Computed values

[PBEsol ΔSCF on r2SCAN+rVV10 geometries] (2×2) adatom and rest-atom reconstruction of bare Si(111), C atom (bonded to 2 H, O and C) of intact adsorbed EtOH, adsorption density 0.65 nm⁻² (remark: not checked against measurements; the real surface's full reconstruction is left out; less sure, as electrons probably drifted into a level that the hole pulls down): ΔE_B C 1s (ref. C bonded to 2 H, O and C in gaseous EtOH) = 0.02 eV
[r2SCAN ΔSCF on r2SCAN+rVV10 geometries] bare a-Al₂O₃ surface, C atom (bonded to H, N and C; one of 2 alike) of intact adsorbed pyridine, adsorption density 0.90 nm⁻² (remark: not checked against measurements; one small patch, and a learned potential made the glass; a bond of the surface opens): shift in C 1s binding energy from C bonded to H, N and C in gaseous pyridine = 1.39 eV, initial-state part of the C 1s shift (relative to C bonded to H, N and C in gaseous pyridine) = 2.41 eV, final-state (screening) part of the C 1s shift (relative to C bonded to H, N and C in gaseous pyridine) = -1.02 eV